First-principles data

1. Y10SiSb5 (Pmc21): r2SCAN+rVV10 Y 4d PDOS per atom integrated over occupied states 2.1, Y 4d-band center vs. EF (occupied states) -1.89 eV, Si 3p PDOS per atom integrated over occupied states 3.2, Si 3p-band center vs. EF (occupied states) -2.17 eV, Sb 5s PDOS per atom integrated over occupied states 1.5, Sb 5s-band center vs. EF (occupied states) -9.86 eV
2. cubic CuZr4Te8 (No. 216): r2SCAN+rVV10 Cu 3d PDOS per atom integrated over occupied states 9.8, Cu 3d-band center vs. EF (occupied states) -2.72 eV, Zr 4d PDOS per atom integrated over occupied states 2.9, Zr 4d-band center vs. EF (occupied states) -3.05 eV, Te 5s PDOS per atom integrated over occupied states 1.8, Te 5s-band center vs. EF (occupied states) -11.51 eV
3. SrCe2ZnN4 (Cmcm): r²SCAN Ce 5d PDOS per atom integrated over occupied states 1.8, band center ε_5d − E_VBM of occupied Ce states -2.23 eV, Ce 4f PDOS per atom integrated over occupied states 1.0, band center ε_4f − E_VBM of occupied Ce states -0.85 eV, Zn 3d PDOS per atom integrated over occupied states 9.9, band center ε_3d − E_VBM of occupied Zn states -6.24 eV
4. orthorhombic Fe2Pd6Ge (No. 69): r²SCAN Ge 4p PDOS per atom integrated over occupied states 2.8, Ge 4p-band center vs. EF (occupied states) -4.58 eV
5. orthorhombic ordered Sr0.5Ca0.5Ge2 (No. 71): r²SCAN Ge 4s PDOS per atom integrated over occupied states 1.5, Ge 4s-band center vs. EF (occupied states) -8.53 eV, Ge 4p PDOS per atom integrated over occupied states 3.1, Ge 4p-band center vs. EF (occupied states) -3.03 eV
6. tetragonal Ti6IrPd (No. 139): r²SCAN Ti 3d PDOS per atom integrated over occupied states 2.9, Ti 3d-band center vs. EF (occupied states) -1.33 eV, Ir 5d PDOS per atom integrated over occupied states 8.0, Ir 5d-band center vs. EF (occupied states) -3.46 eV, Pd 4d PDOS per atom integrated over occupied states 9.2, Pd 4d-band center vs. EF (occupied states) -4.15 eV
7. orthorhombic GaGeBr (No. 63): r2SCAN+rVV10 Ga 4s PDOS per atom integrated over occupied states 1.1, band center ε_4s − E_VBM of occupied Ga states -7.03 eV, Ga 4p PDOS per atom integrated over occupied states 1.6, Ge 4s PDOS per atom integrated over occupied states 1.2, band center ε_4s − E_VBM of occupied Ge states -9.16 eV, Ge 4p PDOS per atom integrated over occupied states 2.8
8. orthorhombic LaRh2P (No. 63): r²SCAN P 3p PDOS per atom integrated over occupied states 3.4, P 3p-band center vs. EF (occupied states) -5.11 eV
9. triclinic KHgCo2Cl8 (No. 2): r2SCAN+U+rVV10 K 3p PDOS per atom integrated over occupied states 6.0, band center ε_3p − E_VBM of occupied K states -12.11 eV, Hg 5d PDOS per atom integrated over occupied states 10, band center ε_5d − E_VBM of occupied Hg states -5.47 eV, Co 3d PDOS per atom integrated over occupied states 7.1, band center ε_3d − E_VBM of occupied Co states -3.49 eV
10. hexagonal Sc3PtAl3Si2 (No. 189): r²SCAN Si 3p PDOS per atom integrated over occupied states 3.2, Si 3p-band center vs. EF (occupied states) -3.53 eV
11. MnPd4Ag (C2/m): r²SCAN Mn 3d PDOS per atom integrated over occupied states 5.4, Mn 3d-band center vs. EF (occupied states) -3.09 eV, Pd 4d PDOS per atom integrated over occupied states 9.4, Pd 4d-band center vs. EF (occupied states) -2.41 eV, Ag 4d PDOS per atom integrated over occupied states 9.8, Ag 4d-band center vs. EF (occupied states) -4.57 eV
12. orthorhombic LaEuPt2 (No. 38): r²SCAN La 5d PDOS per atom integrated over occupied states 2.0, La 5d-band center vs. EF (occupied states) -2.90 eV, La 4f PDOS per atom integrated over occupied states 0.2, La 4f-band center vs. EF (occupied states) -2.51 eV, Eu 5d PDOS per atom integrated over occupied states 1.6, Eu 5d-band center vs. EF (occupied states) -2.80 eV
13. NiPd4Pt (P2/m): r²SCAN Ni 3d PDOS per atom integrated over occupied states 8.6, Ni 3d-band center vs. EF (occupied states) -2.44 eV, Pd 4d PDOS per atom integrated over occupied states 9.3, Pd 4d-band center vs. EF (occupied states) -2.77 eV, Pt 5d PDOS per atom integrated over occupied states 9.0, Pt 5d-band center vs. EF (occupied states) -3.24 eV
14. tetragonal U4Al7Si5 (No. 139): r²SCAN Si 3p PDOS per atom integrated over occupied states 2.4, Si 3p-band center vs. EF (occupied states) -3.25 eV
15. cubic Rh2CoGa (No. 225): r²SCAN Rh 4d PDOS per atom integrated over occupied states 8.4, Rh 4d-band center vs. EF (occupied states) -2.69 eV, Co 3d PDOS per atom integrated over occupied states 7.5, Co 3d-band center vs. EF (occupied states) -2.47 eV, Ga 4s PDOS per atom integrated over occupied states 1.2, Ga 4s-band center vs. EF (occupied states) -7.27 eV
16. rhombohedral SrAgGa2 (No. 166): r²SCAN Ag 4d PDOS per atom integrated over occupied states 9.7, Ag 4d-band center vs. EF (occupied states) -5.24 eV, Ga 4s PDOS per atom integrated over occupied states 1.4, Ga 4s-band center vs. EF (occupied states) -5.83 eV, Ga 4p PDOS per atom integrated over occupied states 2.5, Ga 4p-band center vs. EF (occupied states) -2.18 eV